Calculated properties

HfNi4P2 in P4_2/mnm, after r2SCAN structural relaxation / LAK / ballistic conductance per area (across the (001) plane): 0.666 ×10¹⁵ S/m² / ballistic conductance per area (across the (100) plane): 0.600 ×10¹⁵ S/m² / ballistic conductance per area (across the (110) plane): 0.622 ×10¹⁵ S/m² / ballistic conductance per area (across the (101) plane): 0.652 ×10¹⁵ S/m² / ballistic conductance per area (across the (111) plane): 0.640 ×10¹⁵ S/m²
LaRu2Si2 in I4/mmm, r2SCAN structure / r2SCAN + SOC / ballistic conductance per area (across the (001) plane): 0.608 ×10¹⁵ S/m² / ballistic conductance per area (across the (100) plane): 0.345 ×10¹⁵ S/m² / ballistic conductance per area (across the (110) plane): 0.361 ×10¹⁵ S/m² / ballistic conductance per area (across the (101) plane): 0.398 ×10¹⁵ S/m² / ballistic conductance per area (across the (111) plane): 0.366 ×10¹⁵ S/m²
Pt5TlP in P4/mmm, after r2SCAN structural relaxation / LAK / ballistic conductance per area (across the (001) plane): 0.301 ×10¹⁵ S/m² / ballistic conductance per area (across the (100) plane): 0.237 ×10¹⁵ S/m² / ballistic conductance per area (across the (110) plane): 0.259 ×10¹⁵ S/m² / ballistic conductance per area (across the (101) plane): 0.282 ×10¹⁵ S/m² / ballistic conductance per area (across the (111) plane): 0.281 ×10¹⁵ S/m²
B1 niobium carbide, after r2SCAN structural relaxation / r2SCAN + SOC / ballistic conductance per area (across the (001) plane): 0.920 ×10¹⁵ S/m² / ballistic conductance per area (across the (110) plane): 1.05 ×10¹⁵ S/m² / ballistic conductance per area (across the (111) plane): 1.11 ×10¹⁵ S/m²
PtAg3 in Pm-3m, after r2SCAN structural relaxation / PBEsol / ballistic conductance per area (across the (001) plane): 0.714 ×10¹⁵ S/m² / ballistic conductance per area (across the (110) plane): 0.766 ×10¹⁵ S/m² / ballistic conductance per area (across the (111) plane): 0.751 ×10¹⁵ S/m²
D022 VNi3 in I4/mmm, after r2SCAN structural relaxation / PBEsol / ballistic conductance per area (across the (001) plane): 0.645 ×10¹⁵ S/m² / ballistic conductance per area (across the (100) plane): 0.613 ×10¹⁵ S/m² / ballistic conductance per area (across the (110) plane): 0.651 ×10¹⁵ S/m² / ballistic conductance per area (across the (101) plane): 0.615 ×10¹⁵ S/m² / ballistic conductance per area (across the (111) plane): 0.651 ×10¹⁵ S/m²
gold (Au) / LAK (remark: not checked against measurements) / ballistic conductance per area (across the (001) plane): 0.870 ×10¹⁵ S/m² / ballistic conductance per area (across the (110) plane): 0.905 ×10¹⁵ S/m² / ballistic conductance per area (across the (111) plane): 0.850 ×10¹⁵ S/m² / ballistic conductance per area (mean over all planes): 0.882 ×10¹⁵ S/m²
LaAuSb2 in P4/nmm, r2SCAN structure / r2SCAN + SOC (remark: without dispersion, so weakly bound layers or chains may lie too far apart) / ballistic conductance per area (across the (001) plane): 0.0787 ×10¹⁵ S/m² / ballistic conductance per area (across the (100) plane): 0.379 ×10¹⁵ S/m² / ballistic conductance per area (across the (110) plane): 0.320 ×10¹⁵ S/m² / ballistic conductance per area (across the (101) plane): 0.351 ×10¹⁵ S/m² / ballistic conductance per area (across the (111) plane): 0.308 ×10¹⁵ S/m²
Nb2OsB2 in P4/mnc, r2SCAN structure / LAK / ballistic conductance per area (across the (001) plane): 0.418 ×10¹⁵ S/m² / ballistic conductance per area (across the (100) plane): 0.394 ×10¹⁵ S/m² / ballistic conductance per area (across the (110) plane): 0.391 ×10¹⁵ S/m² / ballistic conductance per area (across the (101) plane): 0.418 ×10¹⁵ S/m² / ballistic conductance per area (across the (111) plane): 0.411 ×10¹⁵ S/m²
ZrNiAl-type HfRuP / r2SCAN (remark: not checked against measurements; the lattice has imaginary phonons at 295 K in one or more functionals) / ballistic conductance per area (across the (0001) plane): 0.724 ×10¹⁵ S/m² / ballistic conductance per area (across the (10-10) plane): 0.279 ×10¹⁵ S/m² / ballistic conductance per area (across the (11-20) plane): 0.280 ×10¹⁵ S/m² / ballistic conductance per area (across the (10-11) plane): 0.632 ×10¹⁵ S/m² / ballistic conductance per area (mean over all planes): 0.471 ×10¹⁵ S/m²
MgCo6Ge6 in P6/mmm, r2SCAN structure / HSE06 / ballistic conductance per area (across the (0001) plane): 0.732 ×10¹⁵ S/m² / ballistic conductance per area (across the (10-10) plane): 0.206 ×10¹⁵ S/m² / ballistic conductance per area (across the (11-20) plane): 0.206 ×10¹⁵ S/m² / ballistic conductance per area (across the (10-11) plane): 0.424 ×10¹⁵ S/m²
Y5Pt3 in P6_3/mcm, after r2SCAN structural relaxation / r2SCAN / ballistic conductance per area (across the (0001) plane): 0.493 ×10¹⁵ S/m² / ballistic conductance per area (across the (10-10) plane): 0.281 ×10¹⁵ S/m² / ballistic conductance per area (across the (11-20) plane): 0.279 ×10¹⁵ S/m² / ballistic conductance per area (across the (10-11) plane): 0.421 ×10¹⁵ S/m²
AgAuCd2 in Fm-3m, after r2SCAN structural relaxation / r2SCAN + SOC (remark: the lattice has imaginary phonons at 295 K in one or more functionals) / ballistic conductance per area (across the (001) plane): 0.770 ×10¹⁵ S/m² / ballistic conductance per area (across the (110) plane): 0.755 ×10¹⁵ S/m² / ballistic conductance per area (across the (111) plane): 0.783 ×10¹⁵ S/m²
ZrOs in Pm-3m, r2SCAN structure / PBEsol / ballistic conductance per area (across the (001) plane): 0.409 ×10¹⁵ S/m² / ballistic conductance per area (across the (110) plane): 0.423 ×10¹⁵ S/m² / ballistic conductance per area (across the (111) plane): 0.430 ×10¹⁵ S/m²
B2 RuGa, after r2SCAN structural relaxation / r2SCAN / ballistic conductance per area (across the (001) plane): 1.23 ×10¹⁵ S/m² / ballistic conductance per area (across the (110) plane): 1.30 ×10¹⁵ S/m² / ballistic conductance per area (across the (111) plane): 1.31 ×10¹⁵ S/m²
L12 HfIr3 / TASK (remark: not checked against measurements) / ballistic conductance per area (across the (001) plane): 0.906 ×10¹⁵ S/m² / ballistic conductance per area (across the (110) plane): 0.877 ×10¹⁵ S/m² / ballistic conductance per area (across the (111) plane): 0.885 ×10¹⁵ S/m² / ballistic conductance per area (mean over all planes): 0.890 ×10¹⁵ S/m²
LaAuGe in P6_3mc, after r2SCAN structural relaxation / r2SCAN / ballistic conductance per area (across the (0001) plane): 0.0529 ×10¹⁵ S/m² / ballistic conductance per area (across the (10-10) plane): 0.108 ×10¹⁵ S/m² / ballistic conductance per area (across the (11-20) plane): 0.107 ×10¹⁵ S/m² / ballistic conductance per area (across the (10-11) plane): 0.102 ×10¹⁵ S/m²
6R-calcium digermanide in R-3m, after r2SCAN structural relaxation / r2SCAN / ballistic conductance per area (across the (0001) plane): 0.0568 ×10¹⁵ S/m² / ballistic conductance per area (across the (10-10) plane): 0.0756 ×10¹⁵ S/m² / ballistic conductance per area (across the (11-20) plane): 0.0757 ×10¹⁵ S/m² / ballistic conductance per area (across the (10-11) plane): 0.0760 ×10¹⁵ S/m²
SrPtIn2 in Cmcm, after r2SCAN structural relaxation, unit cell with a < c < b / PBEsol / ballistic conductance per area (across the (111) plane): 0.419 ×10¹⁵ S/m²
Ca2Pt2Cd in Immm, structure optimized with r2SCAN, axes chosen so that c > b > a / r2SCAN / ballistic conductance per area (across the (001) plane): 0.362 ×10¹⁵ S/m² / ballistic conductance per area (across the (100) plane): 0.570 ×10¹⁵ S/m² / ballistic conductance per area (across the (010) plane): 0.538 ×10¹⁵ S/m² / ballistic conductance per area (across the (110) plane): 0.574 ×10¹⁵ S/m² / ballistic conductance per area (across the (101) plane): 0.566 ×10¹⁵ S/m² / ballistic conductance per area (across the (011) plane): 0.501 ×10¹⁵ S/m²
La3Pd4 in R-3, after r2SCAN structural relaxation / PBEsol / ballistic conductance per area (across the (0001) plane): 0.389 ×10¹⁵ S/m² / ballistic conductance per area (across the (10-10) plane): 0.245 ×10¹⁵ S/m² / ballistic conductance per area (across the (11-20) plane): 0.246 ×10¹⁵ S/m² / ballistic conductance per area (across the (10-11) plane): 0.365 ×10¹⁵ S/m²
Ti2Cd in I4/mmm, after r2SCAN structural relaxation / LAK / ballistic conductance per area (across the (001) plane): 0.232 ×10¹⁵ S/m² / ballistic conductance per area (across the (100) plane): 0.365 ×10¹⁵ S/m² / ballistic conductance per area (across the (110) plane): 0.392 ×10¹⁵ S/m² / ballistic conductance per area (across the (101) plane): 0.364 ×10¹⁵ S/m² / ballistic conductance per area (across the (111) plane): 0.392 ×10¹⁵ S/m²
YCoGe2 in Cmcm, r2SCAN structure, axes c < a < b / HSE06 / ballistic conductance per area (across the (111) plane): 0.638 ×10¹⁵ S/m²
cubic ReO3 in Pm-3m, r2SCAN structure / r2SCAN + SOC / ballistic conductance per area (across the (001) plane): 0.491 ×10¹⁵ S/m² / ballistic conductance per area (across the (110) plane): 0.565 ×10¹⁵ S/m² / ballistic conductance per area (across the (111) plane): 0.597 ×10¹⁵ S/m²